DFT results

[r²SCAN] InGaZnO4 in a low-density amorphous state at 5.24 g/cm³, O atom (bonded to 2 In and 1 Ga; to 3 In and 1 Ga without the defect; 2.87 Å from the defect) at an O vacancy holding one H (charge -1; as H on metal; the missing O was bonded to 2 In and 1 Ga; nearest metals In at 1.6 Å, In at 2.0 Å, In at 2.9 Å, In at 3.5 Å and Ga at 3.5 Å) (remark: such values missed their lab check; a learned potential made the glass; metals trap two of the electrons, and in HSE06 such forms are almost never as stable as charge +1): ¹⁷O C_Q = 4.43 MHz, η (EFG) = 0.30